Calculated properties

hybrid DFT (HSE06) predicts that a zinc divacancy in InGaZnO$_{4}$ (indium gallium zinc oxide) (P2/m) (Ga and Zn ordered in rows, charge -1, spin 1/2, about C1 symmetry, nucleus: In with 6 O at 2.08 to 2.27 Å, 2.27 Å from the atom with the most spin) has a quadrupole coupling eQVzz/h of ¹¹⁵In of -209 MHz, a field-gradient asymmetry η of 0.62, a net spin on the atom (in its Voronoi cell) of 0.001 electrons, a net s spin on the atom (in its PAW sphere) of -0.002 electrons and a net d spin on the atom (in its PAW sphere) of 0.002 electrons.